Computed values

| Formula | Space group | System | Theory | Remark | Result |
|---|---|---|---|---|---|
| amorphous Ga2O3 | - | O atom (bonded to 3 Ga; 3.26 Å from the defect) at an O vacancy holding one H (charge +1; as H on metal; the missing O was bonded to 3 Ga; nearest metals Ga at 1.9 Å, Ga at 2.2 Å, Ga at 2.3 Å, Ga at 3.3 Å and Ga at 3.7 Å) | DFT (r2SCAN) | not checked against measurements; a learned potential made the glass; without the cell's charged background, about 0.2 eV higher per unit of positive charge; with the core hole its sign may differ | initial-state contribution to the O 1s binding energy shift from the average over O atoms in the defect-free film 0.08 eV; initial-state oxygen 1s core-electron binding energy minus that of the same atom without the defect -0.13 eV |
| W (110), bare | - | reaction AlEt3 → AlEt2* + Et* (AlEt3 = triethylaluminium) at a full inhibitor layer of aniline (bound by aniline → C6H6N* + ½ H2; 2.0 per nm²), less one molecule per cell,, 1.48 nm² cell | optB88-vdW//r2SCAN+rVV10 | not checked against measurements | reaction energy from the separated reactants to the adsorbed products -2.61 eV |
| bare Cu(111) | - | ordered monolayer of the carboxylic acid C12H25NO2 (R-COOH → RCOO* + ½ H2, R = 11-aminoundecyl), 4.55 molecules per nm², 1 per cell | BEEF-vdW on rev-vdW-DF2 geometries | this kind of calculation missed its lab check; such changes were mostly too negative | work function shift relative to the uncoated surface -1.74 eV |
| monoclinic InGaZnO4 | P2/m, no. 10 | Zn_In, Ga and Zn ordered in rows, charge +1, spin 1, on the In site with 6 O at a mean 2.19 Å, about Cs symmetry, nucleus: Zn with 6 O at 2.05 to 2.24 Å, part of the defect, 2.09 Å from the atom with the most spin | hybrid DFT (HSE06) | - | C_Q(⁶⁷Zn) 12.8 MHz; asymmetry of the EFG tensor 0.79; integrated spin magnetization in the atom's Voronoi volume 0.028 electrons; s-orbital spin population in the atom's PAW sphere -0.023 electrons; p-projected spin magnetization within the atom's PAW sphere -0.012 electrons; d-projected spin magnetization within the atom's PAW sphere 0.064 electrons |
| formation of the neutral complex [Ru(C3H2O4)(H2O)4] from [Ru(H2O)6]²⁺ and C3H2O4²⁻ with release of 2 H2O in aqueous solution | - | ligand, in any protonation state: malonate | r2SCAN-D4/SMD//B3LYP-D4 with no outer waters | the same calculation in ωB97M-V/SMD missed its lab check; the method's mean absolute error on like measurements is 8.8 log units | log₁₀ K_bind (25 °C) 17.6 |
| wurtzite CuH | - | - | rev-vdW-DF2 | - | minimum Cu-Cu distance 2.815 Å; shortest copper-hydrogen distance 1.733 Å; minimum H-H distance 2.815 Å |
| HfO2:Sc,F (antipolar Pbca, Sc = 3.12% of cations, F = 1.56% of anions) | - | stress-free, one quasi-random Hf31ScO63F cell | r2SCAN+rVV10 | not checked against measurements | relative energy with respect to the ferroelectric Pca2_1 phase -18.5 meV per formula unit |
| gas-phase ligand exchange between SiF4 and AlH3 to form SiHF3 and AlH2F | - | - | ωB97X-D3(BJ) | - | d(Si–H) of the new bond in the first product 1.46 Å; Mayer bond index for the Si-H bond formed in the first product 0.97; Hirshfeld stockholder charge on the first product's silicon atom 0.61 e; distance between the newly bonded Al and F atoms in the second product 1.66 Å; Mayer bond order of the new Al-F bond in the second product 1.08; q_Hirshfeld(Al) in product 2 0.61 e |
| aluminum-doped tetragonal Hf0.5Zr0.5O2 (space group P42/nmc) with Al on 12.5% of its cation sites and compensating vacancies on 3.12% of its O sites | - | stress-free, one quasi-random Hf14Zr14Al4O62 cell | DFT (r2SCAN) | the same calculation in r2SCAN+rVV10 missed its lab check; the tetragonal cell is distorted, and is tetragonal only on average | mean static relative permittivity at constant strain 25.7; lowest eigenvalue of the clamped static dielectric tensor 21.0; intermediate principal low-frequency dielectric constant at constant strain, ionic plus electronic 26.5; largest principal low-frequency dielectric constant, clamped (fixed strain) 29.6 |
| gas-phase dissociative ionization e⁻ + ZnCl(OiPr) → ZnCl + OiPr⁺ (rearranged) + 2 e⁻ | - | - | PBE0-D3(BJ)//ωB97X-D3(BJ) | not checked against measurements | thermodynamic threshold (T = 0 K) 9.06 eV |
| thermal ALD of RhAl on Al/Rh-terminated RhAl(110) from [RhCl(PF3)2]2, then AlI3, then H2 | - | doses: 10 Pa for 2 s then 100 Pa for 10 s then 100 Pa for 10 s, with 5 s purges | a mean-field microkinetic model on r2SCAN+rVV10//rev-vdW-DF2 (worse than guessing on published processes) | this model missed its lab check; growth from the precursor alone may be false | minimum temperature of the ALD window, scanned from 50 to 400 °C 225 °C; maximum ALD window temperature in a 50–400 °C scan 375 °C |
| O* on Mo(110) with 8.9 pre-adsorbed C* per nm² | - | 1.12 nm² cell | rev-vdW-DF2 | the surface itself rearranges; the layer has a lower arrangement that the search missed; may include a further rebuilding of the surface | shortest O–Mo bond length between adsorbate and surface 1.97 Å |
| Σ21 (111) twist grain boundary in rock-salt MgO | - | - | DFT (r2SCAN) | not checked against measurements | grain boundary energy 1.453 J m-2; GB excess volume per unit area 0.20 Å |
| SiCl3CH3* dissociation to SiCl2CH3* + Cl* over the Ru/Si-terminated CsCl-type RuSi(110) slab | - | - | rev-vdW-DF2 | this method missed its lab check; DFT didn't follow the whole path | forward activation barrier from the adsorbed reactant 0.65 eV; TS energy vs. gas-phase reactant 0.18 eV |
| alpha-Si3N4 | - | Nb_Si, on the 6c site with 4 N neighbours at a mean 1.74 Å, in the growth that favours it most, with chemical potentials relative to the elements of -1.63 eV for Nb and -1.6 eV for Si | r2SCAN with HSE06 band edges | not checked against measurements | formation energy at the VBM for charge state +1 -0.30 eV; formation energy at the VBM for charge state 0 2.79 eV; formation energy at the VBM for charge state -1 6.90 eV; formation energy at the VBM for charge state -2 12.53 eV; defect formation energy E^f for a mid-gap Fermi level 2.77 eV |
| hydroxylated alpha-phase Al2O3 (0001) with 15.3 × 10¹⁴ bridging OH groups per cm² | - | C atom (in a molecule with no bond to the surface; bonded to 3 H and O) of intact adsorbed MeOH, coverage 0.73 per nm² | HSE06 ΔSCF on r2SCAN+rVV10 geometries | not checked against measurements | C 1s XPS chemical shift from C bound to 3 H and one O in gaseous methanol -1.44 eV |
| CoSi | P213 | randomly placed Co atoms on Si sites, 12.0 per 100 lattice sites, or 24% of the Si sites, begun with parallel moments | DFT-PBEsol | - | root-mean-square displacement of atoms from their ideal lattice positions 0.10 Å; largest principal strain against the perfect crystal at equal volume (in any cell, uncertain by up to 2 points) 0.8 % |
| splitting of SiH2(GeH3)-GeH3 (model cluster for SiGe) at its Si–Ge bond by the HF2⁻ anion together with the NH4⁺ cation in aqueous medium | - | 3 further explicit waters, etchant at 1 mol/L, its parts already together, associative path | PBE0-D3(BJ)/SMD//B3LYP-D4 | this method missed its lab check; rough, as its top isn't a saddle; ωB97M-V's barriers for Ge and SiGe are far above those from measured etch rates | ΔG‡(25 °C, largest rise from reactants or any earlier minimum) 94.0 kJ mol⁻¹; decadic logarithm of the Eyring–Polanyi rate per bond in s⁻¹ at 25 °C with the pre-formed etchant complex at 1 mol dm⁻³ -3.7 |
| cubic Ir | Fm-3m, no. 225 | unsupported 1.09-nm-thick nanosheet with (110) faces, made, 8 atomic layers, with 9.5 Cl atoms/nm² adsorbed in an ordered layer on the top face, 300 K, current along [1-10], by projection on atomic spheres | DFT (r2SCAN) | magnetic here, unlike the bulk, perhaps spuriously; functionals differ widely on its moments; the adsorbed atoms are so close that they probably repel and overlap | fraction of the ballistic conductance carried by the adsorbed Cl atoms 3.0 %; proportion of the total ballistic conductance G_bal in atomic plane 1, counting from the top 14.7 %; proportion of the total ballistic conductance G_bal in atomic plane 2, counting from the top 14.0 %; proportion of the total ballistic conductance G_bal in atomic plane 3, counting from the top 8.8 %; proportion of the total ballistic conductance G_bal in atomic plane 4, counting from the top 10.4 %; proportion of the total ballistic conductance G_bal in atomic plane 5, counting from the top 11.3 % |
| the aqueous cleavage of the Ge-H bond of GeH(GeH3)F-H (a cluster model of germanium) by OH⁻ | - | 3 further explicit waters, etchant at 1 mol/L, associative path | ωB97M-V/C-PCM//B3LYP-D4 | this method missed its lab check | G(reactant complex) − G(separated reactants) at 25 °C 42.4 kJ mol⁻¹; free-energy difference at 25 °C (first intermediate, an adduct, minus separated reactants) -12.2 kJ mol⁻¹; ΔG of the second intermediate vs. separated reactants (bond broken, new group bound to the center, 25 °C) 86.6 kJ mol⁻¹; ΔG_PC relative to isolated reactants (T = 25 °C) -38.5 kJ mol⁻¹ |
| the reaction CH2CCH2* + O* → CH2CCH* + OH* on Ru(0001) | - | - | RPBE//rev-vdW-DF2 | not checked against measurements | ΔE_rxn (species adsorbed separately) 0.23 eV |
| GeH(GeH3)2-H + H2SO5 reaction (Ge–H oxidation, aqueous, Ge cluster model) | - | 3 further explicit waters, etchant at 1 mol/L, its parts already together, one-step oxidation | B3LYP-D4/C-PCM | this method missed its lab check; B3LYP-D4 and ωB97M-V disagree, so the saddle may be misplaced; ωB97M-V's barriers for Ge and SiGe are far above those from measured etch rates | free energy rise between the two structures that determine the ωB97M-V barrier (25 °C) 85.0 kJ mol⁻¹ |
| phosphorus-substituted Al0.67Sc0.33N in the wurtzite structure at an anion-site concentration of 2.08% | - | stress-free, one quasi-random Al32Sc16PN47 cell | DFT (r2SCAN) | - | open-circuit longitudinal sound velocity along the c axis 8.86 km s⁻¹ |
| amorphous SiO2 with 1.4 free OH per nm² | - | ligand transfer O* + SO2Cl2 → O-SO2Cl* + Cl*, which hands Cl to a top Si atom (originally bonded to 4 O), 1.45 nm² cell | RPBE//r2SCAN+rVV10 | not checked against measurements; one patch of a glass that a learned potential made; the site is in a strained three-membered ring; the surface is metastable, as it has a lower form | E_ads before reaction (negative = bound) 0.29 eV; reaction energy from the separated reactants to the product -0.24 eV; energy change of reaction from isolated reactants to product, best site found -0.38 eV |